compound & case & method & remark & E$_{form}$ in charge state q = 0, referenced to the as-built neutral configuration [eV] \\
\hline
a regular Si atom (as a self-trapping site) near the interface of SiO2 on Si(110) & 4.0 Å into the amorphous SiO2 from interface 2, at a site bonded to 4 O, Fermi level at the VBM of Si & DFT-r2SCAN & one site in one model; not checked against measurements & 0.00 \\